DFT results

Formula	Space group	System	Functional	Remark	Result
Ba2Zr3S8	C2/m, no. 12	-	hybrid DFT (HSE06)	-	electronic contribution to the dielectric constant 5.55; refractive index 2.36; birefringence 0.275; R (below E_g) 0.163; electronic polarizability 51.2 Å³ per formula unit
PtSi3As2	P1, no. 1	-	DFT (r2SCAN)	-	formation enthalpy -0.33 eV/atom
NaGaO2	R-3m	-	hybrid DFT (HSE06)	-	electronic contribution to the dielectric constant 3.20; refractive index 1.79; birefringence 0.166; R (below E_g) 0.080; electronic polarizability 4.12 Å³ per formula unit
Cu2Cr3TiS8	R-3m, no. 166	at 600 K	DFT (r2SCAN)	-	frequency ω at which the normalized cumulative κ_L of 100 nm grains reaches 50% 60 cm-1; frequency ω at which the normalized cumulative κ_L of 100 nm grains reaches 90% 152 cm-1
SnV3O8	P1	at 600 K	r2SCAN+U	-	force from third-order IFCs as % of that from second-order IFCs at classical thermal displacements 21; percentage contribution of four-phonon processes to the scattering of heat-carrying phonons 4; percentage contribution of tunneling to thermal conductivity 14
ScNiCu	Cmcm, no. 63	-	DFT (r2SCAN)	-	unscreened plasma frequency 4.3 eV; root-mean-square Fermi velocity 0.39 ×10⁶ m/s; ω_log 16 meV; λ-weighted rms phonon frequency √⟨ω²⟩ 19 meV; product λ⟨ω²⟩ of electron-phonon coupling strength and mean-square phonon energy 120 meV²; phonon energy at 50% of the integrated e-ph coupling strength λ 17 meV
HgZnSe2	Pna2_1, no. 33	electron carriers	r2SCAN with spin–orbit coupling	The undoped crystal's own electrons and holes change the coefficient by 10 μV/K or more up to 10¹⁸ per cm³ at 900 K, and the second set's often at heavier doping and lower temperature too. Those values hang on the gap, and on giving electrons and holes the same relaxation time. r2SCAN usually makes a gap too narrow. HSE06 gives these bands a gap of 0.96 eV	thermopower S with 1e+18 carriers/cm³ at 900 K -235 uV/K; thermopower S with 1e+19 carriers/cm³ at 900 K -135 uV/K
Nowotny–Juza LiCdAs	-	-	DFT (r2SCAN)	-	average second-order on-site IFC of Li atoms 29 N/m; average second-order on-site IFC of Cd atoms 75 N/m; average second-order on-site IFC of As atoms 110 N/m